Computed values

r²SCAN run on Mo6CTe8 (space group R-3, rhombohedral) finished: V/N = 25.4 Å³/atom
r²SCAN run on Sr31Mg16Sb32 (space group Cm) finished: V/N = 34.4 Å³/atom